Calculated properties

## Cu2 Ga2 Mg1 Sr1 (C2/m)
r2SCAN results
unit-cell edge length a: 7.435 Å
b lattice parameter: 4.292 Å
c-axis length: 7.335 Å

## F6 Sn1 Sr1 (Fm-3m)
r²SCAN+D3(BJ) results
mean atomic volume: 20.9 Å^3/atom

## Ag3 Rb1 Te2 (C2/m), (110) face, slab thickness = 8.7 Å
HSE06 results
computed minimum direct energy gap: 1.522 eV

## Al1 Ba1 Pd2 (Pmmn), (010) face, slab thickness = 10.4 Å
PET-MAD-S 1.6 (machine-learned potential) results
surface energy σ: 1.13 J/m2

## Au1 Ba1 Mg2 Si1 (I4mm)
PET-OMat-S (machine-learned potential) results
mean atomic volume: 24.9 Å^3/atom

## Hf1 Se2 Te4 Zr2 (Cm)
r²SCAN+D3(BJ) results
mean atomic volume: 29.2 Å^3/atom

## ordered GeS0.25Se0.75 (P2_1), Se-site Sb (site 1 of 3), on 1 of 12 sublattice sites
HSE06 results
remark: doubtful: it includes the strain energy of another functional's geometry
energy of substitution: 1.72 eV

## Co1 La1 Sb2 (P4/nmm), (100) face, slab thickness = 6.5 Å
PBEsol+SOC results
remark: doubtful
density of electronic states g(E) within roughly 0.2 eV on either side of the Fermi level: 1.095 states/eV per atom

## Ga2 Pt4 Sr1 (P4_2/mnm)
r2SCAN results
unit-cell edge length a: 7.870 Å
c-axis length: 4.001 Å

## Sc2PtPd (Fm-3m)
optB88-vdW results
density of electronic states g(E) within roughly 0.4 eV on either side of the Fermi level: 0.692 states/eV per atom

## Mg4AgIn5 (P4/mmm), (110) surface, 4.5 Å film
HSE06 results
remark: doubtful: it includes the strain energy of another functional's geometry
surface energy σ: 0.64 J/m2

## Ba1 Ga2 Ge2 (I4/mmm), (100) face, slab thickness = 8.9 Å
r2SCAN results
workfunction: 3.83 eV

## Ti2TaMo6 (C2/m)
EAM (force field) results
compression modulus: 209 GPa

## Ge1 Ni5 (Cmmm), (010) face, slab thickness = 20.7 Å
HSE06 results
remark: doubtful: the cells may be in different spin or electronic states, so their differences needn't come from the stated change
workfunction: 4.42 eV

## Ag1 Mg2 Y1 (F-43m), (110) face, slab thickness = 9.9 Å
HSE06 results
computed band gap: 0.00 eV

## Ga1 Ni6 W1 (P4/mmm), neutral vacancy on the W sublattice, 32-atom simulation cell, with respect to the elemental phases
PET-MAD-S 1.6 (machine-learned potential) results
E_f: 1.25 eV